DFT results

Task: estimate the r2SCAN result for Ra3Ga3NbSi2O14 [P321].
Answer: avg. Bader charge (Ra) 1.69 e, avg. Bader charge (Ga) 1.97 e, avg. Bader charge (Nb) 2.92 e, avg. Bader charge (Si) 3.30 e and avg. Bader charge (O) -1.47 e

Task: estimate the r2SCAN result for Cu2GaBSe4 [I-4].
Answer: avg. Bader charge (Cu) 0.41 e, avg. Bader charge (Ga) 1.05 e, avg. Bader charge (B) 0.80 e and avg. Bader charge (Se) -0.67 e

Task: estimate the r2SCAN result for Sc4Ga3Sn [Pmm2].
Answer: avg. Bader charge (Sc) 1.48 e, avg. Bader charge (Ga) -1.46 e and avg. Bader charge (Sn) -1.57 e

Task: estimate the r2SCAN+rVV10 result for BaPt2SnBi [P21/m].
Answer: avg. Bader charge (Ba) 1.31 e, avg. Bader charge (Pt) -1.09 e, avg. Bader charge (Sn) 0.62 e and avg. Bader charge (Bi) 0.24 e

Task: estimate the r2SCAN result for Gd4RuCd [F-43m].
Answer: avg. Bader charge (Gd) 0.91 e, avg. Bader charge (Ru) -2.34 e and avg. Bader charge (Cd) -1.25 e

Q: What does r2SCAN+rVV10 give for C24H22K2O12P4 [P-1]?
A: The avg. Bader charge (K) is 0.89 e, the avg. Bader charge (H) is 0.23 e, the avg. Bader charge (C) is -0.15 e, the avg. Bader charge (P) is 3.68 e and the avg. Bader charge (O) is -1.51 e.

Task: estimate the r2SCAN result for Mg2CrPt9 [P4/mmm].
Answer: avg. Bader charge (Mg) 1.66 e, avg. Bader charge (Cr) 1.21 e and avg. Bader charge (Pt) -0.50 e

Task: estimate the r2SCAN+rVV10 result for cubic double perovskite Cs2AgSbI6.
Answer: avg. Bader charge (Cs) 0.86 e, avg. Bader charge (Ag) 0.40 e, avg. Bader charge (Sb) 1.01 e and avg. Bader charge (I) -0.52 e